Calculated properties

crystal; case; functional; remark; result
the reaction Ru(tmm)(CO)3* → Ru(CH2C(CH)CH2)(CO)3* + H* on Al-terminated RuAl(100) precovered with 1.9 tmm per nm²; 1.61 nm² cell, tmm: trimethylenemethane; RPBE//rev-vdW-DF2; any barrier to entering the layer is left out; energy of the transition state relative to the gas-phase reactant 1.46 eV
the reaction RhCl(CO)2* → RhCl(CO)* + CO* on Rh(111) precovered with 9.9 Si per nm²; 1.01 nm² cell; r²SCAN+rVV10//rev-vdW-DF2; "the same calculation in rev-vdW-DF2 missed its lab check on clean surfaces' barriers; the slab's lower magnetic state isn't used"; "energy of the transition state relative to the gas-phase reactant -3.26 eV; energy of the transition state less that on the clean surface, both relative to the gas 0.56 eV"